LiInHf2O6 (Pmm2) by rev-vdW-DF2 (remark: doubtful) => directional harmonic mean hole mass ⟨1/mh*⟩⁻¹ 3.640 m0